Simulation summary

At the r2SCAN+rVV10 level, a polar o-phase (Pca21) HfO2 (011) film with 8 layers of metal ions and vacuum on both sides (biaxially strained by -1.5%, positive and negative faces capped with OH⁻ and H⁺ respectively, 1 of each per 36 Å² cell, polar axis [001]) (remark: the same calculation in HSE06 missed its lab check; sensitive to the arrangement of H; the k-mesh can miss a band edge) shows an ionisation energy from the bulk band edge (polarisation's positive face) of 7.33 eV and a bulk-based ionization potential (IP) of the negative polar face of 6.37 eV. At the PBEsol on HSE06 geometries level, yttrium in an interstitial position in diamond cubic silicon (charge 0, spin 3/2, about Td symmetry, nucleus: Si with 4 Si at 2.30 to 2.50 Å and 1 Y at 2.57 Å, 2.57 Å from the atom with the most spin, mean of 4 alike) (remark: the ground state is unsure; probably depends on the cell's size) shows a local spin population from Voronoi analysis of 0.060 electrons. At the r2SCAN with semicore states level, an O atom (bonded to 2 In and 1 Ga at 1.83 to 2.23 Å) in InGaZnO4 quenched into the amorphous state at 270 K ps⁻¹ (melt-quench model no. 7, without defects) (remark: such values missed their lab check; a learned potential made the glass) shows a ¹⁷O quadrupolar coupling constant C_Q of 5.02 MHz. According to PBEsol on r2SCAN+rVV10 geometries, an unsupported (112) nanosheet comprising 8 cationic layers of t-Hf0.5Zr0.5O2 (P42/nmc) (clean film at a biaxial strain of -1.5%, Hf planes alternating with Zr planes, indexed to a 3.6 × 3.6 × 5.2 Å bulk cell) (remark: not checked against measurements) has a surface energy σ (mean of both faces, relative to the equally strained crystal) of 1.59 J m⁻², an energy relative to the unstrained bulk monoclinic (P21/c) phase of 560.6 meV per cation, a total energy of the uncleaved crystal at matching strain relative to that of undeformed monoclinic bulk (space group P21/c) of 118.3 meV per cation and a size of the vacuum-level shift from one face to the other of 0.06 eV. At the CCSD(T)//ωB97X-D3(BJ) level, the process e⁻ + Co(NH2) → Co⁻ + NH2 (DEA, gas phase) (remark: not checked against measurements) shows a thermochemical reaction threshold ΔE(0 K) of 1.89 eV. At the optB88-vdW//PBE0-D3(BJ) level, the gas-phase reaction SiI3N(CH3)2 → CH3NCH2 + SiHI3 (remark: the same calculation in ωB97M-V missed its lab check on main-group barriers) shows an activation enthalpy of an individual reaction step at 298 K of 260.9 kJ/mol. According to r2SCAN, La,F-codoped polar orthorhombic HfO2 (Pca2₁) with La on 6.25% of cation sites and F on 3.12% of anion sites (unstressed, disorder represented by a single Hf30La2O62F2 quasirandom cell) (remark: not checked against measurements) has a BH of 205 GPa and a shear modulus (Voigt–Reuss–Hill average) of 104 GPa. At the B3LYP-D4/C-PCM with no outer waters level, aqueous [Zr(C2O4)(OH)2(H2O)3] (pentagonal bipyramidal, singlet, ligand bound by 2 carboxyl O; ligand, in any protonation state: oxalate) shows a length of the O–H bond to the most positive H atom of 0.971 angstrom, a zero-point vibrational energy of 326.0 kJ/mol and a co-ordination number of the zirconium centre of 7. According to r2SCAN on r2SCAN+rVV10 geometries, a Ti atom (bonded to 4 O) of gaseous tetraethoxotitanium (Ti(OEt)4) (free molecule) has a Q_Bader of Ti (ground state) of 2.23 e and an atoms-in-molecules (AIM) charge on Ti with the core vacancy present and its charge counted of 2.02 e. According to r2SCAN+rVV10//rev-vdW-DF2, the reaction BC* → B* + C* on Si-terminated tetragonal WSi2(112) (remark: not checked against measurements; an adsorbed atom has sunk below the surface; the surface itself rearranges) has a ΔrE for separately adsorbed species of 1.00 eV. According to transition-state theory on HSE06-D3(BJ)//r2SCAN+rVV10, the reaction O-[C3H9Si]* + WF6 → O-WF5* + [C3H9Si]F at a full inhibitor layer of (dimethylamino)trimethylsilane (bound by SiMe3(NMe2) + H* → SiC3H9* + C2H7N; 2.8 per nm²) on a-SiO2 slab with 4.1 surface OH per nm² (surface cell area 1.45 nm², p = 10 Pa) (remark: not checked against measurements; one patch of a glass that a learned potential made; the slab has a lower form; with estimated vibrations) has a log10 of the net rate per site in s⁻¹ at 250 °C, ignoring competing reactions of -15.0, a log10 of the net rate per site in s⁻¹ at 400 °C, ignoring competing reactions of -11.9 and a log10 of the net rate per site in s⁻¹ at 550 °C, ignoring competing reactions of -9.9. According to r2SCAN+rVV10, SiMe3(NHSiMe3) adsorbed on bare Rh(111) (molecularly adsorbed at 1.01 per nm²) (remark: this method missed its lab check; at best metastable, as a reacted form is lower in r2SCAN+rVV10) has an E_ads (negative for stable adsorption) of -1.13 eV. At the ωB97X-D3(BJ) level, the transition state of the gas-phase ligand exchange Mo(CH2CHCH2)Cp(CO)2 + Al(CH3)3 → Mo(CH2CHCH2)(CH3)(CO)2 + Al(CH3)2Cp (singlet pathway, elementary step 1 of 2) shows a r_Al–C (bond formed during the reaction) of 2.36 angstrom and an aluminum-carbon bond order from Mayer analysis for the bond that the reaction forms of 0.41. At the transition-state theory on rev-vdW-DF2//r2SCAN+rVV10 level, bis(ethylbenzene)molybdenum adsorbed on a full inhibitor layer of bis(dimethylamino)dimethylsilane (bound by SiMe2(NMe2)2 + H* → SiC4H12N* + C2H7N; 1.8 per nm²) on a-Al2O3 slab with 7.2 surface OH per nm² (1.11 nm² supercell) (remark: not checked against measurements; crowded by its periodic images; one patch of a glass that a learned potential made; the slab has a lower form; with estimated vibrations) shows an Arrhenius activation energy of molecular desorption at 250 °C of 0.62 eV, a log10[k_des,mol (s⁻¹)] at 150 °C of 11.0 and a log10[k_des,mol (s⁻¹)] at 250 °C of 12.4. According to ωB97M-V//ωB97X-D3(BJ), gaseous Co(acac)2 (name: bis(acetylacetonato)cobalt) (remark: not checked against measurements; spin-contaminated) has a vertical IP of 8.32 eV. At the r2SCAN level, polar orthorhombic (Pca21) HfO2 with Ca on 3.12% of the cation sites and compensating vacancies on 1.56% of the O sites ((111) epitaxial film, +1% biaxial strain, alloy modeled by one Hf31CaO63 SQS) (remark: not checked against measurements) shows a calculated band gap (counting any defect levels) of 4.13 eV. At the r2SCAN+rVV10 level, the reaction Hf(MeCp)2Me(OMe) → C14H19HfO* + H* (by C-H scission; Hf(MeCp)2Me(OMe) = methoxo(methyl)bis(methylcyclopentadienyl)hafnium) at a full inhibitor layer of acetylacetone (enol) (bound by Hacac → C5H7O2* + ½ H2; 2.5 per nm²) on bare Ru(0001) surface (1.57 nm² supercell) shows a TS bond length of the reacting C–H pair of 1.67 angstrom, a TS bond length of the reacting H–Ru pair of 1.69 angstrom and a TS bond length of the reacting C–Ru pair of 2.36 angstrom. At the rev-vdW-DF2 level, conversion of the ring species cyclo[C(CHCH3)CHCHCHCHCH]* to cyclo[C(CHCH2)CHCHCHCHCH]* with release of H* onto Mo(111) shows a breaking C-H bond distance at the TS of 1.54 angstrom, an absolute value of the transition-state imaginary frequency, frozen slab of 880 cm-1, a Bader charge on the adsorbate in the transition state (net) of -1.29 e and a ΔZPE‡ (forward) of -0.21 eV. According to LAK on r2SCAN geometries, an O atom (bonded to 3 In; to 3 In and 1 Zn without the defect; 2.61 Å from the defect) at an O vacancy (charge +2; the missing O was bonded to 3 In; nearest metals In at 1.9 Å, In at 2.2 Å, In at 2.6 Å, In at 3.5 Å and In at 3.7 Å) in amorphous In-Ga-Zn oxide (In:Ga:Zn = 10:1:1) (remark: such values missed their lab check; a learned potential made the glass; the structure isn't a minimum in HSE06; includes a lasting rearrangement of the glass) has a ¹⁷O quadrupolar coupling constant C_Q of 4.37 MHz. At the rev-vdW-DF2 level, the band of the rock of NH2 bonded to two Si (one mode per cell) at the reacting site after the step N-H* + MoCl5 → N-MoCl4* + HCl on β-Si3N4(0001) with 6.0 NH2 and 6.0 NH per nm² (1.5 nm² cell) (remark: not checked against measurements; the product may have lower forms; less sure, as it couples to atoms that were held) shows a surface-normal component of the infrared intensity per cell of 3.3 km/mol. According to rev-vdW-DF2, Ti(N(CH3)2)3(NH2)Cp adsorbed on N/Ti-terminated TiN(100) (remark: some starts fell apart, so it may be short-lived) has a Bader net charge Q_ads of -0.77 e, a change in work function due to adsorption of one adsorbate per 1.34 nm² of -0.35 eV and a highest adsorbate normal-mode frequency (harmonic approximation) of 3422 cm-1. At the detailed balance with unit sticking on rev-vdW-DF2 level, adsorbed SiCl3I on silicon-terminated MoSi2(10-11) (hexagonal polymorph) (remark: this method missed its lab check on binding energies) shows a lg(k_des/s⁻¹) at T = 200 °C of 11.6, a lg(k_des/s⁻¹) at T = 300 °C of 12.4 and a lg(k_des/s⁻¹) at T = 400 °C of 12.9. According to optB88-vdW//rev-vdW-DF2, the reaction CN* → C* + N* on Si-terminated PtSi(011) (axes b < a < c) (remark: the same calculation in rev-vdW-DF2 missed its lab check; the surface itself rearranges; a much lower path may exist) has a forward activation barrier from the adsorbed reactant of 3.58 eV. At the scalar-relativistic CCSD(T) level, a neutral S atom interacting with a neutral Ta atom in vacuum (b = 0 trajectory on the lowest electronic state found, as a function of relative translational energy) (remark: not checked against measurements; lacks spin-orbit coupling, which matters here; less sure, as one determinant describes the pair poorly) shows a closest-approach distance at 100 eV of 1.048 angstrom. At the HSE06 on r2SCAN geometries level, an O atom (bonded to 1 In and 3 Zn; 2.57 Å from the defect) at interstitial H (charge -1; as H on metal; nearest metals In at 1.9 Å, In at 1.9 Å, In at 2.8 Å, Zn at 3.0 Å and Zn at 3.2 Å) in amorphous oxide with a metal composition of In:Ga:Zn = 5:1:6 (remark: such values missed their lab check; a learned potential made the glass; usually not the lowest form at this charge) shows a ¹⁷O quadrupolar coupling constant C_Q of 2.09 MHz. At the r2SCAN+rVV10 level, SrTiO3 in its perovskite form (strained (111) film, lattice-matched in plane to LaNiO3, C2/m structure) (remark: not checked against measurements) shows a strain energy with respect to the stress-free structure of 77.5 meV per formula unit, an average in-plane stress (tensile positive) of -9.5 GPa and a misfit strain um (biaxial, um > 0 for tension) of -2.35 %. At the r2SCAN+rVV10//rev-vdW-DF2 level, the reaction W(CO)5* → W(CO)4* + CO* on W(110) (remark: this method puts whole depositions too far uphill) shows a ΔrE for separately adsorbed species of -0.22 eV. At the LAK with a full core hole on r2SCAN geometries level, an O atom (neighbours Zn at 2.00 Å (which has 4 O), In at 2.17 Å (5 O), In at 2.27 Å (5 O), In at 2.28 Å (5 O); 2.82 Å from the defect) at an O vacancy (charge +2; the missing O was bonded to 1 In, 1 Ga and 2 Zn; nearest metals Zn at 1.8 Å, In at 2.3 Å, Zn at 2.5 Å, Zn at 3.0 Å and Ga at 3.1 Å) in amorphous oxide with a metal composition of In:Ga:Zn = 1:1:2 (broadening width 1 eV, energies corrected to reproduce the experimental peak in ZnO) (remark: not checked against measurements; a learned potential made the glass; includes a lasting rearrangement of the glass) shows an O K-edge XAS peak cross-section (1st of 3 peaks) of 0.89 Mb, an oxygen K-edge photoabsorption cross section at peak 2 of 3 of 0.81 Mb and an O K-edge absorption cross section at the 3rd of 3 peaks of 0.70 Mb. According to ωB97M-V//ωB97X-D3(BJ), the gas-phase dissociative electron attachment e⁻ + Hdmpd → dmpd + H⁻ (parent molecule: 2,4-dimethyl-1,3-pentadiene, dmpd: 2,4-dimethylpentadienyl radical) (remark: not checked against measurements) has a thermochemical reaction threshold ΔE(0 K) of 2.80 eV. According to harmonic transition-state theory on rev-vdW-DF2, H2O2* + Cl* -> OOH* + HCl* on Ni (111) (remark: this method missed its lab check on barriers; only an estimate, as no saddle converged; a reactant or product has no intact minimum) has a lg(kf/s⁻¹) at 200 °C, site-normalised, unit coverages of 3.0, a lg(kf/s⁻¹) at 300 °C, site-normalised, unit coverages of 4.6 and a lg(kf/s⁻¹) at 400 °C, site-normalised, unit coverages of 5.7. At the HSE06 level, a Si vacancy near the interface of pseudomorphic Si0.5Ge0.5 on Si(001) (0.7 Å into the Si0.5Ge0.5 from interface 1, at a site bonded to 2 Ge + 2 Si) (remark: one site in one model; this method missed its lab check) shows a 0/-1 CTL relative to the Si0.5Ge0.5 VBM of 0.27 eV, a CTL (0/-1) depth below the Si0.5Ge0.5 CBM of 0.46 eV, a trap energy ET − EV for the 0/-1 transition, referenced to the Si valence band of 0.79 eV, a (0/-1) charge transition level below the CBM of Si of 0.34 eV, a -1/-2 CTL relative to the Si0.5Ge0.5 VBM of 0.55 eV and a CTL (-1/-2) depth below the Si0.5Ge0.5 CBM of 0.19 eV. At the r2SCAN level, interstitial H in amorphous In-Ga oxide (In:Ga = 3:1) (180-atom sample no. 4, Fermi level at the conduction band minimum, against ½H2) (remark: a learned potential made the glass; not checked against measurements; the trap may ionise in a larger cell) shows a formation energy of the charge -1 defect at its most stable site as an OH group with two electrons trapped alongside of 0.75 eV.